DFT results

When Au on Zn's site in wurtzite ZnO in P63mc (in its lowest form at each charge) is calculated with DFT-HSE06 (remark: not checked against measurements), the shift of the defect formation energy on -1.5% hydrostatic volume change, q = -1, Fermi level pinned at the valence band maximum is 123 meV, the shift of the defect formation energy on +1.5% hydrostatic volume change, q = -1, Fermi level pinned at the valence band maximum is -127 meV, the strain-induced shift in formation energy under -2% in-plane biaxial strain on (001), q = -1, E_F = E_VBM is 182 meV, the strain-induced shift in formation energy under +2% in-plane biaxial strain on (001), q = -1, E_F = E_VBM is -215 meV, the ΔE_form (-1% strain, uniaxial stress ∥ [100], q = -1, E_F at VBM, most stable orientation) is 4 meV and the ΔE_form (+1% strain, uniaxial stress ∥ [100], q = -1, E_F at VBM, most stable orientation) is -52 meV.
We ran DFT-HSE06 on the Sb–vacancy pair (SbSi–VSi) in Si (lowest formation energy configuration for each q) (remark: the spin is unsure) and found that its shift of the defect formation energy on -1.5% hydrostatic volume change, q = +1, Fermi level pinned at the valence band maximum is -72 meV, its shift of the defect formation energy on +1.5% hydrostatic volume change, q = +1, Fermi level pinned at the valence band maximum is 42 meV, its strain-induced change in formation energy of the defect in charge state +1 with the Fermi level at the valence band maximum, most favourable orientation, (001) biaxial strain of +2% is 54 meV, its ΔE_form (-1% strain, uniaxial stress ∥ [110], q = +1, E_F at VBM, most stable orientation) is -88 meV and its ΔE_form (+1% strain, uniaxial stress ∥ [110], q = +1, E_F at VBM, most stable orientation) is -5 meV.